Relaxed structures from a DFT study of interstitial C near the interface of nitrided SiO2 on the polar faces of 4H-SiC

They can include metastable forms and reference structures, such as a clean host or a free molecule. Learned potentials proposed many of the starting structures, and made any amorphous part.

A periodic cell (C84H3N13O62Si122, charge +2), relaxed in r2SCAN:
284
Lattice="11.0972 0 0 -0.4268 11.089 0 -0.4669 -0.38 26.8402" pbc="T T T"
C 7.932 0.664 0.563
C 1.97 2.053 0.703
C 3.22 7.281 0.724
C 10.063 2.911 0.823
C 6.261 6.512 0.775
C 0.14 7.95 0.755
N 4.956 1.371 0.92
C 1.153 5.053 0.875
N 8.325 8.777 0.902
N 5.352 9.551 0.878
N 2.398 10.243 0.95
N 10.492 10.96 0.915
N 7.047 3.604 0.975
N 4.142 4.28 0.971
N 9.21 5.823 1.007
Si 9.675 1.112 1.338
Si 4.966 7.849 1.315
Si 9.989 9.287 1.339
Si 7.05 9.988 1.281
Si 1.526 0.316 1.373
Si 6.632 1.893 1.354
Si 3.709 2.582 1.363
Si 0.705 3.322 1.433
Si 8.724 4.126 1.449
Si 2.889 5.504 1.441
Si 7.992 7.071 1.407
Si 1.937 8.55 1.361
Si 4.09 10.751 1.372
Si 5.79 4.767 1.453
Si -0.204 6.246 1.514
C 9.637 1.123 3.233
C 6.668 1.85 3.245
C 4.944 7.77 3.219
C 1.946 8.495 3.249
C 10.076 9.238 3.238
C 7.083 10.019 3.202
C 1.535 0.375 3.259
C 3.668 2.586 3.259
C 0.7 3.327 3.298
C 8.788 4.085 3.31
C 5.811 4.822 3.312
C 2.836 5.558 3.304
C -0.165 6.28 3.348
C 7.931 7.048 3.282
C 4.099 10.73 3.257
Si 6.235 0.136 3.886
Si 3.246 0.866 3.897
Si 0.257 1.599 3.895
Si 8.364 2.348 3.899
Si 5.384 3.082 3.903
Si 2.411 3.822 3.919
Si 10.505 4.553 3.939
Si 7.513 5.324 3.932
Si 4.539 6.057 3.916
Si 1.55 6.783 3.925
Si 9.642 7.535 3.921
Si 6.655 8.291 3.874
Si 3.666 9.006 3.88
Si 0.678 9.738 3.89
Si 8.791 10.482 3.869
C 6.245 0.137 5.788
C 3.259 0.873 5.792
C 0.269 1.606 5.785
C 8.381 2.351 5.791
C 5.401 3.091 5.792
C 2.416 3.833 5.801
C 10.518 4.566 5.814
C 7.527 5.324 5.811
C 4.549 6.062 5.801
C 1.557 6.791 5.81
C 9.654 7.536 5.805
C 6.664 8.281 5.78
C 3.68 9.005 5.785
C 0.694 9.736 5.785
C 8.803 10.48 5.77
Si 1.551 0.371 6.401
Si 9.66 1.11 6.4
Si 6.678 1.859 6.417
Si 3.698 2.6 6.41
Si 0.707 3.334 6.412
Si 8.803 4.083 6.412
Si 5.823 4.823 6.423
Si 2.847 5.562 6.418
Si -0.158 6.304 6.415
Si 7.948 7.05 6.425
Si 4.965 7.784 6.422
Si 1.978 8.515 6.427
Si 10.086 9.258 6.418
Si 7.098 9.998 6.412
Si 4.113 10.731 6.414
C 1.564 0.37 8.284
C 9.672 1.108 8.282
C 6.69 1.867 8.309
C 3.715 2.608 8.291
C 0.718 3.341 8.295
C 8.81 4.093 8.287
C 5.831 4.826 8.315
C 2.86 5.567 8.299
C -0.152 6.314 8.295
C 7.962 7.05 8.32
C 4.976 7.782 8.317
C 1.987 8.518 8.327
C 10.098 9.264 8.315
C 7.109 9.998 8.31
C 4.123 10.733 8.313
Si -0.134 -0.102 8.936
Si 7.97 0.633 8.935
Si 4.983 1.374 8.932
Si 2.019 2.084 8.884
Si 10.078 2.842 8.867
Si 7.115 3.597 8.934
Si 4.13 4.331 8.942
Si 1.147 5.101 8.887
Si 9.25 5.811 8.932
Si 6.258 6.551 8.946
Si 8.394 8.777 8.945
Si 5.405 9.502 8.946
Si 2.416 10.245 8.947
Si 3.273 7.286 8.951
Si 0.274 8.029 8.95
C 2.039 2.077 10.749
C 10.082 2.842 10.721
C 7.984 0.641 10.839
C 4.99 1.381 10.83
C 7.134 3.606 10.834
C 1.159 5.117 10.753
C 9.265 5.813 10.841
C -0.116 -0.094 10.852
C 4.145 4.337 10.855
C 6.274 6.554 10.851
C 3.276 7.285 10.865
C 0.274 8.031 10.869
C 8.406 8.786 10.85
C 5.411 9.497 10.852
C 2.423 10.249 10.861
Si 0.728 3.343 11.144
Si 9.705 1.151 11.438
Si 6.697 1.881 11.438
Si 8.863 4.073 11.428
Si 1.586 0.406 11.492
Si 3.701 2.609 11.452
Si 5.865 4.831 11.475
Si 2.847 5.55 11.469
Si -0.126 6.287 11.475
Si 7.989 7.057 11.451
Si 4.987 7.764 11.484
Si 1.985 8.522 11.464
Si 10.107 9.285 11.483
Si 7.116 10.012 11.464
Si 4.143 10.748 11.45
C 0.746 3.338 12.872
C 9.733 1.18 13.346
C 6.692 1.897 13.314
C 8.915 4.064 13.349
C 8.01 7.068 13.34
C 4.153 10.746 13.344
C 3.692 2.623 13.368
C 5.915 4.843 13.402
C 2.84 5.52 13.41
C 4.979 7.741 13.415
C 1.981 8.533 13.36
C 10.103 9.311 13.423
C 7.117 10.024 13.366
C 1.596 0.43 13.502
C -0.112 6.269 13.45
Si 0.367 1.851 13.898
Si 8.416 2.376 13.914
Si 2.227 3.749 13.878
Si -0.359 4.389 13.883
Si 7.678 5.33 13.927
Si 3.715 9.024 13.888
Si 6.269 0.18 13.963
Si 3.342 0.903 14.007
Si 5.426 3.134 13.974
Si 4.564 5.983 14.041
Si 1.604 6.784 13.983
Si 9.691 7.576 13.985
Si 6.704 8.279 13.988
Si 8.807 10.573 13.968
Si 0.704 9.772 14.051
C 0.761 3.312 15.193
H 6.72 8.263 15.473
O 3.546 9.043 15.525
O 3.646 0.967 15.64
O 8.407 2.23 15.557
O 8.025 5.416 15.552
O 8.581 10.757 15.623
N 6.326 0.434 15.727
N 5.366 3.106 15.736
O 4.555 5.711 15.693
N 1.719 6.917 15.768
N 9.592 7.693 15.768
N 0.718 9.457 15.843
Si 7.953 0.804 16.205
Si 2.184 8.573 16.219
Si 5.059 1.479 16.301
H 0.748 3.26 16.283
Si 9.088 6.196 16.46
Si 5.022 4.499 16.684
O 10.521 5.369 16.661
Si -0.595 8.77 16.724
Si 0.805 6.15 16.933
O 6.202 5.1 17.633
O 8.029 1.006 17.784
O 3.939 4.004 17.823
O 0.16 7.574 17.846
O 2.548 8.704 17.774
O 4.88 1.557 17.923
O 8.467 6.415 17.914
O 9.78 9.548 17.94
O 1.571 5.77 18.343
Si 6.982 6.176 18.508
O 0.593 0.457 18.64
O 6.262 7.617 18.566
Si 4.029 2.68 18.759
O 2.515 2.175 19.043
Si 1.014 7.037 19.221
O 6.491 10.23 19.233
Si 10.185 10.48 19.201
Si 7.847 0.455 19.273
Si 2.854 9.162 19.278
Si 1.855 0.832 19.587
Si 5.916 8.781 19.624
O 2.483 10.685 19.556
O 4.33 8.896 19.735
O 9.319 0.083 19.811
O 7.237 5.602 20.005
O 1.916 8.042 20.053
O 7.364 1.648 20.234
O 4.69 2.903 20.209
O 9.821 6.002 20.27
C -0.066 6.233 20.533
O -0.238 9.733 20.512
Si 8.44 5.285 20.998
O 1.308 0.913 21.122
O 8.835 3.738 21.065
O 6.428 8.308 21.073
Si 7.829 2.53 21.51
O 0.537 5.833 21.569
Si 5.042 2.617 21.758
Si 0.239 10.659 21.809
O 6.497 3.293 22.046
O 5.297 1.059 22.12
O 7.657 10.278 22.17
O 8.365 6.051 22.375
Si 6.585 9.114 22.462
O 8.593 1.673 22.627
O 3.841 3.141 22.685
O 1.34 9.94 22.739
O 10.535 -0.075 22.762
O 5.211 9.757 23
Si 8.988 0.168 23.08
Si 0.996 5.804 23.204
O 1.645 4.364 23.367
Si 5.239 0.161 23.471
O 2.072 6.939 23.496
O 7.153 8.103 23.549
O 6.196 5.628 23.705
Si 7.513 6.551 23.658
O 3.718 0.198 23.948
O -0.373 6.112 23.912
Si 2.998 3.66 23.953
Si 1.998 10.373 24.172
O 8.652 -0.142 24.639
O 4.411 7.303 24.589
O 6.174 0.683 24.692
O 3.939 4.703 24.734
Si 5.072 5.841 24.842
Si 2.835 7.528 24.813
O 2.469 2.544 24.974
O 8.389 6.479 24.986
O 2.448 9.058 24.96
O 1.416 0.13 25.083
O -0.168 2.119 25.203
Si 9.876 6.002 25.301
O 8.19 2.249 25.352
Si 7.579 0.732 25.53
O 9.807 4.398 25.504
Si 1.313 1.636 25.677
Si 9.621 2.833 25.855
O 2.432 6.697 26.142
O 5.907 5.861 26.206
O -0.434 7.126 26.195
H 0.722 4.688 26.624

A periodic cell (C84H3N13O62Si122, charge +1, net moment 1 μB), relaxed in r2SCAN:
284
Lattice="11.0972 0 0 -0.4268 11.089 0 -0.4669 -0.38 26.8402" pbc="T T T"
C 7.939 0.668 0.558
C 1.975 2.049 0.716
C 3.217 7.271 0.712
C 0.136 7.946 0.738
C 10.071 2.915 0.821
C 6.263 6.511 0.768
N 4.961 1.371 0.925
C 1.158 5.05 0.879
N 8.327 8.777 0.9
N 5.355 9.554 0.877
N 10.496 10.96 0.918
N 7.05 3.603 0.977
N 4.144 4.278 0.979
N 9.207 5.818 1.014
N 2.403 10.244 0.953
Si 9.68 1.116 1.332
Si 6.638 1.893 1.349
Si 4.965 7.847 1.299
Si 1.938 8.546 1.344
Si 9.991 9.286 1.332
Si 7.054 9.991 1.273
Si 1.53 0.316 1.375
Si 3.712 2.581 1.365
Si 0.711 3.321 1.434
Si 8.729 4.125 1.445
Si 5.793 4.768 1.449
Si 2.891 5.502 1.444
Si 7.994 7.068 1.4
Si 4.093 10.752 1.369
Si -0.205 6.243 1.501
C 9.64 1.126 3.231
C 6.671 1.851 3.245
C 4.944 7.771 3.212
C 1.948 8.495 3.241
C 10.078 9.239 3.235
C 7.086 10.021 3.199
C 1.537 0.375 3.262
C 3.671 2.586 3.263
C 0.704 3.328 3.301
C 8.79 4.085 3.31
C 5.814 4.823 3.312
C 2.839 5.557 3.308
C -0.163 6.281 3.342
C 7.932 7.05 3.279
C 4.101 10.731 3.257
Si 6.237 0.137 3.884
Si 3.248 0.867 3.898
Si 0.26 1.6 3.895
Si 8.367 2.349 3.897
Si 5.388 3.084 3.902
Si 2.414 3.823 3.92
Si 10.508 4.555 3.935
Si 7.516 5.325 3.929
Si 4.542 6.059 3.913
Si 1.551 6.784 3.92
Si 9.644 7.535 3.916
Si 6.656 8.293 3.867
Si 3.667 9.005 3.873
Si 0.68 9.736 3.886
Si 8.793 10.483 3.864
C 6.247 0.14 5.787
C 3.261 0.875 5.793
C 0.27 1.609 5.786
C 8.383 2.354 5.791
C 5.403 3.095 5.793
C 2.418 3.835 5.803
C 10.519 4.57 5.813
C 7.528 5.327 5.81
C 4.551 6.065 5.801
C 1.558 6.793 5.808
C 9.655 7.539 5.802
C 6.665 8.284 5.777
C 3.681 9.007 5.782
C 0.696 9.738 5.783
C 8.804 10.483 5.768
Si 1.553 0.374 6.401
Si 9.661 1.113 6.399
Si 6.68 1.863 6.417
Si 3.7 2.603 6.411
Si 0.708 3.337 6.412
Si 8.805 4.087 6.411
Si 5.825 4.827 6.422
Si 2.848 5.566 6.417
Si -0.157 6.307 6.414
Si 7.949 7.053 6.423
Si 4.966 7.787 6.42
Si 1.979 8.517 6.425
Si 10.087 9.261 6.416
Si 7.1 10.001 6.41
Si 4.114 10.733 6.412
C 1.564 0.375 8.283
C 9.672 1.113 8.281
C 6.691 1.871 8.308
C 3.715 2.614 8.291
C 0.719 3.347 8.295
C 8.811 4.099 8.287
C 5.832 4.831 8.314
C 2.861 5.572 8.299
C -0.151 6.319 8.294
C 7.964 7.055 8.319
C 4.977 7.787 8.316
C 1.987 8.522 8.326
C 10.099 9.269 8.314
C 7.11 10.003 8.308
C 4.124 10.737 8.311
Si -0.134 -0.097 8.938
Si 7.971 0.638 8.935
Si 4.983 1.379 8.932
Si 2.018 2.09 8.884
Si 10.078 2.847 8.868
Si 7.116 3.603 8.934
Si 4.131 4.338 8.944
Si 1.147 5.107 8.89
Si 9.251 5.817 8.935
Si 6.26 6.557 8.947
Si 8.395 8.782 8.947
Si 5.406 9.507 8.945
Si 2.416 10.25 8.947
Si 3.273 7.291 8.953
Si 0.274 8.034 8.952
C 2.037 2.085 10.748
C 10.082 2.849 10.72
C 7.983 0.648 10.838
C 4.989 1.389 10.826
C 7.135 3.613 10.832
C 1.159 5.125 10.755
C 9.266 5.82 10.843
C 5.411 9.504 10.85
C -0.117 -0.087 10.852
C 4.145 4.346 10.857
C 6.276 6.562 10.85
C 3.275 7.292 10.865
C 0.272 8.038 10.869
C 8.406 8.794 10.851
C 2.422 10.255 10.859
Si 0.728 3.351 11.148
Si 9.704 1.158 11.44
Si 6.696 1.889 11.438
Si 8.864 4.08 11.431
Si 4.142 10.756 11.448
Si 1.585 0.413 11.495
Si 3.699 2.617 11.453
Si 5.867 4.839 11.48
Si 2.845 5.558 11.477
Si -0.125 6.296 11.486
Si 7.991 7.065 11.457
Si 4.987 7.771 11.486
Si 1.983 8.529 11.469
Si 10.107 9.293 11.49
Si 7.115 10.019 11.466
C 0.743 3.348 12.874
C 9.731 1.189 13.345
C 6.69 1.905 13.31
C 8.916 4.071 13.346
C 8.012 7.08 13.344
C 4.151 10.755 13.336
C 3.689 2.632 13.363
C 5.919 4.853 13.404
C 2.838 5.53 13.417
C 4.979 7.749 13.41
C 1.977 8.541 13.358
C 10.102 9.324 13.426
C 7.115 10.033 13.365
C 1.593 0.439 13.498
C -0.112 6.28 13.459
Si 0.365 1.861 13.9
Si 8.412 2.386 13.914
Si 2.224 3.758 13.882
Si -0.36 4.399 13.893
Si 7.688 5.342 13.937
Si 3.711 9.033 13.881
Si 6.265 0.19 13.962
Si 3.338 0.911 14.003
Si 5.423 3.142 13.973
Si 4.565 5.991 14.046
Si 1.603 6.797 14.01
Si 9.693 7.591 14.004
Si 6.703 8.288 13.99
Si 8.803 10.584 13.976
Si 0.703 9.781 14.063
C 0.754 3.315 15.195
O 8.069 5.428 15.548
H 6.713 8.273 15.474
O 3.55 9.06 15.51
O 3.636 0.973 15.633
O 8.395 2.245 15.554
O 8.565 10.779 15.623
N 6.314 0.446 15.72
N 5.353 3.11 15.727
O 4.564 5.72 15.692
N 1.726 6.945 15.785
N 9.599 7.723 15.777
N 0.722 9.478 15.845
Si 7.936 0.823 16.211
Si 2.195 8.602 16.232
Si 5.046 1.488 16.301
H 0.74 3.272 16.284
Si 9.107 6.223 16.481
Si 5.033 4.505 16.684
O 10.548 5.415 16.679
Si -0.579 8.784 16.757
Si 0.823 6.212 16.996
O 6.246 5.07 17.595
O 7.986 1.039 17.787
O 3.953 4.026 17.826
O 2.594 8.782 17.76
O 4.868 1.573 17.917
O 8.441 6.474 17.903
O 0.173 7.623 17.867
O 9.778 9.592 17.942
O 1.597 5.837 18.379
Si 6.979 6.149 18.518
O 0.579 0.502 18.634
O 6.175 7.55 18.574
Si 4.012 2.696 18.756
O 2.49 2.207 18.991
O 6.564 10.153 19.158
Si 10.178 10.525 19.207
Si 7.822 0.436 19.265
Si 0.963 7.035 19.342
Si 2.853 9.2 19.282
O 2.472 10.728 19.545
Si 1.846 0.872 19.574
Si 5.907 8.754 19.608
O 4.339 8.985 19.749
O 9.313 0.147 19.798
O 7.234 5.541 19.988
O 1.933 8.088 20.044
O 4.639 2.879 20.223
O 9.828 5.826 20.198
O 7.246 1.547 20.267
O -0.242 9.807 20.524
C -0.107 6.339 20.621
Si 8.505 5.22 20.927
O 8.751 3.633 21.025
O 1.329 0.971 21.118
O 6.427 8.291 21.055
Si 7.743 2.473 21.51
O 0.619 5.606 21.52
Si 4.956 2.594 21.781
Si 0.258 10.721 21.811
O 6.421 3.222 22.084
O 5.142 1.027 22.159
O 7.776 10.178 22.159
O 8.355 5.922 22.351
Si 6.645 9.071 22.447
O 8.496 1.611 22.634
O 3.762 3.172 22.683
O 1.361 9.993 22.735
O 10.572 0.014 22.784
O 5.309 9.767 23.012
Si 9.006 0.144 23.075
Si 0.975 5.756 23.106
Si 5.242 0.131 23.504
O 1.57 4.328 23.535
O 2.108 6.848 23.452
O 7.175 8.025 23.515
Si 7.526 6.466 23.611
O 6.172 5.596 23.702
O -0.362 6.168 23.863
Si 2.965 3.658 23.996
O 3.769 0.05 24.102
Si 1.979 10.315 24.209
O 8.656 -0.159 24.639
O 4.388 7.294 24.625
O 6.192 0.72 24.688
O 3.945 4.679 24.768
Si 5.066 5.831 24.844
Si 2.789 7.448 24.791
O 2.527 2.483 25.006
O 8.387 6.41 24.958
O 2.299 8.949 24.972
O 1.412 0.099 25.118
O -0.14 2.111 25.216
Si 9.905 6.01 25.238
O 8.225 2.255 25.349
Si 7.599 0.743 25.514
O 9.872 4.408 25.504
Si 1.335 1.614 25.685
Si 9.655 2.847 25.847
O 2.419 6.628 26.147
O 5.916 5.851 26.206
O -0.447 7.133 26.18
H 0.733 4.687 26.629

A periodic cell (C84H3N13O62Si122), relaxed in r2SCAN:
284
Lattice="11.0972 0 0 -0.4268 11.089 0 -0.4669 -0.38 26.8402" pbc="T T T"
C 7.955 0.677 0.547
C 1.992 2.045 0.721
C 3.246 7.27 0.725
C 0.167 7.931 0.679
C 10.092 2.927 0.802
C 6.298 6.497 0.777
N 4.974 1.366 0.927
C 1.182 5.045 0.873
N 8.341 8.771 0.892
N 5.371 9.552 0.877
N 10.512 10.958 0.906
N 7.062 3.596 0.979
N 4.161 4.274 0.985
N 9.216 5.809 1.008
N 2.417 10.239 0.954
Si 9.696 1.121 1.315
Si 6.652 1.888 1.349
Si 4.991 7.839 1.295
Si 1.957 8.54 1.34
Si 10.012 9.275 1.299
Si 7.071 9.991 1.264
Si 1.544 0.312 1.371
Si 3.725 2.576 1.368
Si 0.728 3.32 1.431
Si 8.743 4.123 1.437
Si 2.909 5.5 1.446
Si 8.014 7.061 1.407
Si 4.107 10.746 1.369
Si 5.809 4.762 1.455
Si -0.192 6.237 1.467
C 9.653 1.125 3.22
C 6.681 1.846 3.245
C 4.961 7.764 3.21
C 1.958 8.489 3.238
C 10.094 9.23 3.215
C 7.098 10.018 3.193
C 1.546 0.37 3.259
C 3.682 2.581 3.265
C 0.714 3.325 3.299
C 8.801 4.08 3.305
C 5.824 4.816 3.317
C 2.851 5.552 3.309
C -0.151 6.28 3.32
C 7.948 7.047 3.283
C 4.112 10.725 3.257
Si 6.247 0.132 3.883
Si 3.257 0.861 3.899
Si 0.269 1.597 3.892
Si 8.377 2.345 3.894
Si 5.397 3.078 3.906
Si 2.423 3.819 3.922
Si 10.517 4.554 3.927
Si 7.527 5.32 3.929
Si 4.553 6.054 3.916
Si 1.559 6.779 3.915
Si 9.659 7.53 3.91
Si 6.669 8.289 3.868
Si 3.678 8.998 3.871
Si 0.69 9.731 3.881
Si 8.807 10.478 3.851
C 6.25 0.134 5.786
C 3.263 0.87 5.793
C 0.273 1.605 5.783
C 8.386 2.348 5.788
C 5.405 3.089 5.795
C 2.421 3.83 5.804
C 10.522 4.567 5.807
C 7.531 5.322 5.81
C 4.553 6.06 5.802
C 1.56 6.788 5.805
C 9.661 7.534 5.798
C 6.668 8.279 5.777
C 3.683 9.001 5.78
C 0.699 9.733 5.78
C 8.809 10.477 5.759
Si 1.554 0.368 6.403
Si 9.663 1.108 6.398
Si 6.681 1.857 6.42
Si 3.701 2.598 6.416
Si 0.709 3.334 6.413
Si 8.807 4.083 6.412
Si 5.826 4.821 6.427
Si 2.849 5.561 6.422
Si -0.155 6.303 6.416
Si 7.953 7.048 6.424
Si 4.968 7.782 6.423
Si 1.98 8.511 6.427
Si 10.09 9.255 6.416
Si 7.103 9.996 6.41
Si 4.115 10.727 6.416
C 1.56 0.369 8.284
C 9.667 1.107 8.278
C 6.684 1.866 8.31
C 3.71 2.609 8.295
C 0.713 3.343 8.293
C 8.806 4.094 8.286
C 5.825 4.826 8.317
C 2.854 5.567 8.302
C -0.156 6.314 8.294
C 7.959 7.049 8.319
C 4.97 7.781 8.317
C 1.982 8.516 8.327
C 10.095 9.263 8.312
C 7.105 9.998 8.306
C 4.117 10.731 8.313
Si -0.14 -0.102 8.94
Si 7.964 0.633 8.938
Si 4.975 1.372 8.94
Si 2.011 2.085 8.89
Si 10.072 2.842 8.871
Si 7.109 3.598 8.94
Si 1.14 5.102 8.898
Si 9.247 5.812 8.941
Si 8.389 8.776 8.948
Si 4.122 4.333 8.955
Si 6.251 6.552 8.953
Si 3.265 7.285 8.963
Si 0.269 8.027 8.96
Si 5.399 9.501 8.951
Si 2.408 10.242 8.957
C 2.022 2.081 10.75
C 10.069 2.845 10.72
C -0.13 -0.09 10.847
C 7.969 0.642 10.836
C 4.973 1.38 10.832
C 7.12 3.607 10.835
C 1.145 5.121 10.761
C 9.255 5.815 10.847
C 8.393 8.788 10.846
C 4.129 4.342 10.867
C 6.259 6.556 10.851
C 3.26 7.284 10.871
C 0.259 8.03 10.873
C 5.396 9.497 10.852
C 2.406 10.244 10.868
Si 0.713 3.347 11.159
Si 9.691 1.153 11.441
Si 6.681 1.882 11.443
Si 8.85 4.076 11.439
Si 1.57 0.408 11.503
Si 3.683 2.611 11.463
Si 5.853 4.834 11.491
Si 2.824 5.555 11.501
Si -0.137 6.292 11.51
Si 7.973 7.059 11.459
Si 4.968 7.765 11.5
Si 1.966 8.513 11.495
Si 10.094 9.289 11.492
Si 7.1 10.011 11.469
Si 4.125 10.744 11.463
C 0.72 3.347 12.883
C 9.709 1.186 13.339
C 6.669 1.897 13.311
C 8.895 4.066 13.347
C 7.985 7.074 13.331
C 3.667 2.625 13.369
C 5.9 4.847 13.413
C 2.807 5.526 13.441
C 4.952 7.744 13.422
C 1.952 8.518 13.379
C 10.084 9.325 13.408
C 7.093 10.025 13.361
C 4.128 10.74 13.35
C 1.573 0.436 13.488
C -0.135 6.277 13.482
Si 0.343 1.856 13.905
Si 8.392 2.381 13.914
Si 2.197 3.753 13.899
Si -0.384 4.399 13.913
Si 3.674 9.018 13.922
Si 6.243 0.18 13.967
Si 3.315 0.903 14.008
Si 5.401 3.135 13.979
Si 7.675 5.342 13.951
Si 9.659 7.598 14.005
Si 6.681 8.279 13.991
Si 8.784 10.577 13.964
Si 4.538 5.984 14.055
Si 1.571 6.779 14.11
Si 0.688 9.775 14.07
C 0.719 3.307 15.206
H 6.688 8.269 15.473
O 3.492 9.04 15.545
O 3.612 0.966 15.636
O 8.372 2.243 15.552
O 8.075 5.435 15.551
O 8.538 10.783 15.601
N 6.295 0.441 15.722
N 5.324 3.099 15.73
O 4.529 5.707 15.693
N 9.505 7.776 15.735
N 0.695 9.499 15.818
N 1.688 6.915 15.889
Si 7.92 0.818 16.21
Si 5.022 1.476 16.307
H 0.702 3.281 16.294
Si 2.132 8.583 16.295
Si 9.087 6.278 16.492
Si 4.991 4.493 16.685
Si -0.633 8.821 16.731
O 10.509 5.484 16.764
Si 0.726 6.358 17.226
O 6.209 5.074 17.57
O 7.98 1.028 17.784
O 3.925 4.01 17.836
O 0.07 7.766 17.771
O 2.551 8.755 17.818
O 4.852 1.564 17.922
O 8.342 6.559 17.878
O 9.714 9.72 17.861
Si 6.891 6.197 18.48
O 1.412 5.868 18.627
O 6.031 7.558 18.559
O 0.502 0.579 18.689
Si 3.994 2.679 18.769
O 2.484 2.184 19.023
O 6.47 10.154 19.107
Si 7.785 0.396 19.248
Si 10.141 10.523 19.199
Si 2.731 9.132 19.358
Si 1.8 0.867 19.611
Si 5.801 8.772 19.596
O 2.366 10.683 19.574
O 9.248 0.08 19.823
O 4.248 9.008 19.805
O 7.138 5.579 19.951
Si 1.013 6.702 20.023
O 9.85 5.67 20.071
O 4.64 2.874 20.23
C 10.24 6.929 20.245
O 1.899 8.046 20.206
O 7.212 1.512 20.251
O -0.232 9.853 20.517
Si 8.439 5.195 20.808
O 8.712 3.612 20.872
O 6.376 8.328 21.032
O 1.334 0.994 21.176
O 1.255 5.804 21.374
Si 7.759 2.455 21.453
Si 5.002 2.561 21.77
Si 0.262 10.719 21.818
O 5.22 0.991 22.122
O 6.457 3.212 22.065
O 7.719 10.233 22.157
O 8.374 5.853 22.256
Si 6.637 9.077 22.425
O 8.561 1.646 22.588
O 3.851 3.108 22.738
O 10.572 -0.024 22.804
O 1.359 9.979 22.757
Si 1.233 5.806 22.983
Si 9.009 0.163 23.051
O 5.316 9.737 23.084
O 7.235 8.01 23.436
Si 5.269 0.134 23.494
O 1.704 4.359 23.512
Si 7.609 6.459 23.524
O 2.306 6.892 23.494
O 6.256 5.597 23.711
O -0.179 6.141 23.698
O 3.777 0.119 24.049
Si 3.056 3.656 24.021
Si 2.021 10.331 24.199
O 8.661 -0.123 24.624
O 6.201 0.757 24.682
O 4.045 4.677 24.791
O 8.553 6.432 24.814
O 4.524 7.307 24.766
Si 2.921 7.492 24.843
Si 5.176 5.82 24.874
O 2.561 2.515 25.049
O 2.439 9.001 24.99
O 1.461 0.104 25.131
Si 10.071 6.019 25.079
O -0.109 2.105 25.212
O 8.253 2.292 25.336
O 9.969 4.43 25.447
Si 7.614 0.779 25.497
Si 1.369 1.62 25.688
Si 9.696 2.877 25.82
O -0.357 7.124 26.105
O 6.042 5.795 26.231
O 2.462 6.654 26.16
H 0.766 4.675 26.624
